Simulation summary

Compound; Symmetry; System; Theory; Electron affinity [eV]; measured
wurtzite AlAs; P63mc; (11-20) surface, 10.0 Å film; rSCAN; 3.79; AlAs (zincblende, F-43m): electron affinity 3.5 eV (298 K)